Q: What does r²SCAN+rVV10 give for the reaction NH2N(CH3)2(g) → NH2* + N(CH3)2* (dissociative adsorption; NH2 goes to the N rest atom and N(CH3)2 to the Ga adatom) at an adatom and the nearest rest atom (bare Ga and bare N) on clean GaN(000-1)-2×2 with Ga adatoms (1.05 nm² cell)?
A: The length of the new N-N bond in the product is 1.48 Å and the length of the new N-Ga bond in the product is 1.83 Å.

Task: estimate the rev-vdW-DF2 result for the reaction HCHO* → HCO* + H* on Ru(0001) precovered with 5.9 CH3 per nm² (1.02 nm² cell) (remark: this method missed its lab check on clean surfaces' barriers; an adsorbed state may be short-lived).
Answer: reverse activation barrier from the separately adsorbed products 0.66 eV

Task: estimate the r²SCAN on HSE06 geometries result for the F_{O}–H_{i} complex in ZrSiO4 [No. 141] (charge -1, spin 1/2, about C1 symmetry, nucleus: O with 1 Si at 1.61 Å and 2 Zr at 2.19 Å, 2.19 Å from the atom with the most spin, the higher in isotropic coupling's size of 2 such) (remark: the sign means little, as η is near 1).
Answer: quadrupole coupling eQVzz/h of ¹⁷O 2.55 MHz

Q: What does LDA give for tetragonal (P42/nmc) HfO2 with Er on 6.25% of the cation sites and compensating vacancies on 1.56% of the O sites (clamped to the polar phase's (001) plane at 0% biaxial strain, in its own lowest orientation, one quasi-random Hf30Er2O63 cell) (remark: the same calculation in r2SCAN+rVV10 missed its lab check; the tetragonal cell is distorted, and is tetragonal only on average)?
A: The energy relative to the polar Pca21 film is 40.5 meV per formula unit.

Q: What does PBEsol on r²SCAN+rVV10 geometries give for a ferroelectric orthorhombic (Pca2_1) Hf0.5Zr0.5O2 (001) film sandwiched between short-circuited VO2-terminated SrVO3(001) electrodes (8 cation planes thick, ordered alloy, cubic perovskite SrVO3 strained to fit the film, abrupt single-domain model, polarization counted from cubic fluorite) (remark: the same calculation in HSE06 missed its lab check; the electrode is strained by up to 6.8%; an electrode reconstructed; sensitive to spin)?
A: The hole barrier (interface that the polarization points toward) is 1.48 eV.

Task: estimate the HSE06 result for the Zn_{Si}–Ni_{i} complex in diamond cubic Si (charge -1, spin 1/2, about Cs symmetry, nucleus: Si with 1 Ni at 2.32 Å, 3 Si at 2.33 to 2.36 Å and 1 Zn at 2.52 Å, 2.32 Å from the atom with the most spin, mean of 2 alike) (remark: the isotropic part lacks core polarization).
Answer: principal ²⁹Si hyperfine value (smallest in size) -13.5 MHz, principal ²⁹Si hyperfine value (middle in size) -17.0 MHz and principal ²⁹Si hyperfine value (largest in size) -62.1 MHz

Q: What does HSE06 give for the point defect Pd_{In} in ordered In0.25Al0.75As [No. 215] (an ordered alloy) (remark: less sure for a partly filled d or f shell; a charge may not be stable)?
A: The transition level above valence band (-2/-3) is 2.11 eV and the transition level below conduction band (-2/-3) is 0.04 eV.

Q: What does r2SCAN give for Si on Ga's site next to Zn on Ga's site in beta-Ga2O3 [C2/m] (charge +1, at a 4-fold site of Ga, C1 symmetry, local vibrational mode: the highest of 4, mainly a stretch of O-Si) (remark: its lab check passed, but had no case like this)?
A: The harmonic wavenumber is 929 cm-1, the harmonic wavenumber (³⁰Si in place of ²⁸Si at the defect's Si) is 917 cm-1 and the harmonic wavenumber (¹⁸O in place of ¹⁶O at an O 1.62 Å from the defect's Si) is 902 cm-1.